r2SCAN run on TcTe3O8 [Ia-3, No. 206] finished: volume = 14 Å³ per atom
r2SCAN run on Ta3W [Immm, No. 71] finished: net magnetic moment = 0.0 μB per atom
r2SCAN run on FePd2Cd [P4/mmm, No. 123] finished: formation energy = -0.2 eV per atom
PBEsol+DMFT at 600 K with a fixed double counting, paramagnetic run on V3MnO [P4/mmm] finished: paramagnet's gap by DMFT = 0.0 eV, instantaneous local moment by DMFT = 3.39 μB, lasting local moment by DMFT = 3.10 μB